At the EAM (force field) level, the (010) surface of Cu3Al (P21/m) (5.4 Å film) shows a surface energy σ of 1.5 J/m2.
At the SevenNet-l3i5+D3(BJ) (machine-learned potential) level, the (001) surface of MgO (Fm-3m) (10.4 Å film) shows a surface energy σ of 1.4 J/m2. Measurements on it find a surface energy of 1.2 J/m² (rock-salt, (001) face).